DFT results

1. Sc3B5As4P4 (Pm): r2SCAN meta-GGA (remark: doubtful: it includes the strain energy of another functional's geometry) E_mix (ref. Sc3B5As8 and Sc3B5P8, both Pm) -5.738 meV per atom